Calculated properties

Compound; Symmetry; Case; Theory; Result
ordered NbGa0.5Al1.5; R-3m; at a pressure of 3 GPa; MACE-MPA-0 (machine-learned potential); softest optical mode frequency at q = 0 (negative if unstable) 85.21 cm^-1
K2SeS; P63mc; -; r2SCAN+D3(BJ)-ATM; "softest optical mode frequency at q = 0 (negative if unstable) 49.32 cm^-1; average electronic part of the relative permittivity 3.444; polarization-averaged long-wavelength refractive index 1.856"
YInSc2Al2N6; Cm; shear strain of +4.5% between the [001] and [010] directions; GGA-PBEsol; "softest optical mode frequency at q = 0 (negative if unstable) 128.6 cm^-1; average electronic part of the relative permittivity 8.609; polarization-averaged long-wavelength refractive index 2.934"
ordered AuGa0.25Al0.75; P4/mmm; -; MACE-MPA-0 (machine-learned potential); softest optical mode frequency at q = 0 (negative if unstable) -48.62 cm^-1
Zr2N2O; I4/mmm; -; HSE; softest optical mode frequency at q = 0 (negative if unstable) 176.2 cm^-1
hydrogen chloride (HCl); P6_3mc; -; r²SCAN; softest optical mode frequency at q = 0 (negative if unstable) -185.0 cm^-1
Co2VSi3; P-4m2; -; HSE; softest optical mode frequency at q = 0 (negative if unstable) 221.1 cm^-1
TaW5; Cmmm; at a pressure of 3 GPa; HSE; softest optical mode frequency at q = 0 (negative if unstable) 158.4 cm^-1
HfNb3N4; Pmm2; -; GGA-PBEsol; "softest optical mode frequency at q = 0 (negative if unstable) 148.2 cm^-1; e-ph coupling constant 0.407; electronic mean free path at room temperature 5.570 nm"
ordered Ta1.5Nb2.5Pt; Amm2; shear strain of +3.6% between the [010] and [100] directions; PET-MAD-S 1.6 (machine-learned potential); softest optical mode frequency at q = 0 (negative if unstable) 28.50 cm^-1
Ba2Sn3O8; C2/m; +1.5% isotropic strain within the (001) plane; HISS; softest optical mode frequency at q = 0 (negative if unstable) 101.0 cm^-1
HfIn2Ga; I-4m2; -; PET-OMat-S (machine-learned potential); softest optical mode frequency at q = 0 (negative if unstable) 62.60 cm^-1
CaCu5-type SrPt5; -; -; GGA-PBEsol; "softest optical mode frequency at q = 0 (negative if unstable) 63.22 cm^-1; phonon-limited basal-plane resistivity at room temperature 18.70 uOhm cm; phonon-limited resistivity along the c axis at room temperature 12.62 uOhm cm; e-ph coupling constant 0.298; electronic mean free path at room temperature 8.412 nm"
Mg2SiGeAs4; I-4; -; GGA-PBEsol; softest optical mode frequency at q = 0 (negative if unstable) 66.97 cm^-1
K2CuIrH6; P-3m1; -; LDA+SOC; softest optical mode frequency at q = 0 (negative if unstable) -41.45 cm^-1
VCoSi; F-43m; -; LDA; softest optical mode frequency at q = 0 (negative if unstable) 314.9 cm^-1
β-Sn; I41/amd; +0.5% uniaxial strain along [100]; SevenNet-l3i5 (machine-learned potential); softest optical mode frequency at q = 0 (negative if unstable) 43.62 cm^-1
SrLaAg2P2; P-3m1; -; PET-MAD-S 1.6 (machine-learned potential); softest optical mode frequency at q = 0 (negative if unstable) 81.00 cm^-1
Mg2Hg2SSeTe2; Cmm2; in the Cd2Hg2SSeTe2 lattice; PET-OMAD-S (machine-learned potential); softest optical mode frequency at q = 0 (negative if unstable) 18.50 cm^-1
Pb2Sn2S3Se; R-3m; uniaxial ε_[0001] = -4.5%, ε_⊥ = 0; MACE-MPA-0 (machine-learned potential); softest optical mode frequency at q = 0 (negative if unstable) 40.25 cm^-1
NbTa2C2; R-3m; on the lattice of NbV2C2; GGA-PBEsol; softest optical mode frequency at q = 0 (negative if unstable) 136.6 cm^-1
Ta3Ru2In3; P-62m; -; GGA-PBEsol; softest optical mode frequency at q = 0 (negative if unstable) 82.30 cm^-1
MoIr3; P6_3/mmc; +2.4% isotropic strain within the (11-20) plane; r²SCAN; softest optical mode frequency at q = 0 (negative if unstable) 91.58 cm^-1
gallium (Ga); R-3m; at a pressure of 3 GPa; PET-OMat-S (machine-learned potential); softest optical mode frequency at q = 0 (negative if unstable) 51.30 cm^-1